We ran r²SCAN+rVV10 on Y2LuCd3 (P-3m1) (remark: doubtful: it includes the strain energy of another functional's geometry) and found that its energy relative to the composition-weighted average of YCd and LuCd in their Pm-3m forms is 0.235 meV/atom.